CuNb₂ [P4/nmm], (001) slab, 9.0 Å thin film by DFT-HSE06 → electronic DOS in a window of about ±0.2 eV centered on the Fermi energy 0.772 states/eV per atom
Ta₉As₂Te₁₆ [P1], far configuration by PET-OMat-S (machine-learned potential) (remark: doubtful: it includes the strain energy of another functional's geometry) → pair association energy (negative favors association) -0.187 eV